First-principles data

Cl substituting for Cu at the coincidence interface of Al-terminated θ-CuAl2(001) with Ti(0001), 1.08 nm² of interface per solute atom, supercell with 3:15 surface cells, rotation angle 15°, in-plane strains in Ti of 0.1% and -3.6% by r²SCAN (remark: not checked against measurements; an idealized interface, with no sites tried inside the Ti; the partner has distorted; may depend strongly on the coverage; the host has moments that may be an artifact; the interface was relaxed in a higher electronic state; the solute relaxes over 1 Å off that site) → segregation energy from its most stable form, off the lattice sites beside an empty Cu site, in bulk CuAl2 (negative if bound) (most stable site) -2.42 eV